## Mn4Co8Pb3Si (space group R-3m)
PBEsol results
formation energy from the elements: 0.10 eV/atom

## YCaSe₂ (space group R3̄m)
HSE06 results
remark: doubtful: it includes the strain energy of another functional's geometry
formation energy from the elements: -2.07 eV/atom